{"compound": "single hydrogen atom at an oxygen vacancy site in amorphous In-Hf-Zn oxide, cation ratio In:Hf:Zn = 3:1:2", "system": "charge -1, with H bonded to In at 1.84 Å, Zn at 1.97 Å, and 2.39 Å from the nearest O", "method": "DFT (r2SCAN)", "remark": "a learned potential made the glass; this method's wavenumbers just missed their lab check", "highest-frequency H vibrational mode (harmonic) [1/cm]": 1480, "H Bader charge [e]": -0.48}